Au2InSb [P21/m, monoclinic]; HSE06; N(E) within ~0.2 eV of EF 0.391 states/eV per atom